First-principles data

[r2SCAN+rVV10] clean 4H-SiC (11-20), C atom (bonded to 3 H and N; one of 8 alike) of intact adsorbed Hf(NMe2)4, surface coverage 0.93 nm⁻² (remark: partly dissociated, with a bond stretched by over 18%): shortest bond length C-H = 1.09 Å, longest bond length C-H = 1.10 Å, bond length C-N = 1.47 Å, height above the adsorbate-free surface's top heavy atom = 2.7 Å
[r2SCAN+rVV10] bare Pd(111) surface, C atom (bonded to 3 H and Si; one of 2 alike) of intact adsorbed SiMe2(NMe2)2, surface coverage 0.95 nm⁻²: shortest bond length C-H = 1.09 Å, longest bond length C-H = 1.10 Å, bond length C-Si = 1.85 Å, height above the adsorbate-free surface's top heavy atom = 3.1 Å
[r2SCAN+rVV10] bare Ir(111) surface, C atom (bonded to 3 H and N; C-N 1.47 Å; one of 5 alike) of intact adsorbed Al(NMe2)3, surface coverage 0.98 nm⁻²: shortest bond length C-H = 1.09 Å, longest bond length C-H = 1.10 Å, height above the adsorbate-free surface's top heavy atom = 2.9 Å
[r2SCAN+rVV10] bare Ta(110) surface, C atom (in C3H7O; bonded to 3 H and C; one of 2 alike) of reacted iPrOH (split into C3H7O (on Ta) and H (on Ta)), surface coverage 0.81 nm⁻² (remark: other products may be lower): shortest bond length C-H = 1.09 Å, longest bond length C-H = 1.10 Å, bond length C-C = 1.51 Å, height above the adsorbate-free surface's top heavy atom = 3.4 Å
[r2SCAN+rVV10] bare Rh(111) surface, C atom (bonded to 3 H and C; one of 3 alike) of intact adsorbed tBuOH, surface coverage 1.01 nm⁻²: shortest bond length C-H = 1.09 Å, longest bond length C-H = 1.10 Å, bond length C-C = 1.52 Å, height above the adsorbate-free surface's top heavy atom = 3.3 Å
[r2SCAN+rVV10] hydroxylated m-HfO2(-111) surface with terminal OH, bridging OH and H2O coverages of 2.3, 2.3 and 2.3 nm⁻², C atom (in C6H19HfN3; bonded to 3 H and N; C-N 1.47 Å; one of 2 alike) of reacted Hf(NMe2)4 (split into C6H19HfN3 (with H from the slab, on Hf and O) and C2H7N (with H from the slab, with no bond to the surface)), surface coverage 0.76 nm⁻² (remark: other products may be lower): shortest bond length C-H = 1.09 Å, longest bond length C-H = 1.10 Å, height above the adsorbate-free surface's top heavy atom = 3.1 Å